According to r2SCAN meta-GGA, Na2AgCoCl6 (space group P-3m1) has a formation energy per atom of -1.2 eV atom⁻¹.

At the HSE06 hybrid DFT level, Pb2AlBiO6 (space group I4/m, #87) shows a volume per atom of 13 Å³/atom.

At the r2SCAN+rVV10 level, Pb2Sn6Se7S (space group Cm) (-2% biaxial strain in the (010) plane) shows a volume per atom of 26 Å³/atom.

According to DFT (PBEsol), SrMg2NiF8 (space group P2/m, #10) (magnetic ordering: UUD) has a largest on-site spin moment of 1.653 μB and a total energy relative to the ferromagnetically initialised calculation of -0.880 meV per Ni atom.

At the PBEsol+DMFT level, Ti6PtIn (space group Pm-3, #200) (at 1.5 GPa) shows a largest long-lived d-shell local moment in the paramagnetic state of 0.230 μB, a maximum equal-time d-shell moment of 1.660 μB and a quasi-particle mass in units of the bare band mass of 1.230.

At the r2SCAN meta-GGA level, ordered La2Co2Al0.5Ga0.5 (space group C2, #5) shows a volume per atom of 20 Å³/atom.

At the CHGNet 0.3.0 (machine-learned potential) level, Mg3BeN2O (space group P4/mmm, #123) shows a C44 of 49.22 GPa, a Poisson's ratio (Hill) of 0.267, a polycrystalline longitudinal elastic wave velocity vl of 8.433 km/s, a polycrystalline shear wave velocity of 4.755 km/s and a ΘD (elastic) of 722.1 K.

According to TM, SrNbSe3 (space group Pm-3m, #221) has a formation energy per atom of -1.1 eV atom⁻¹.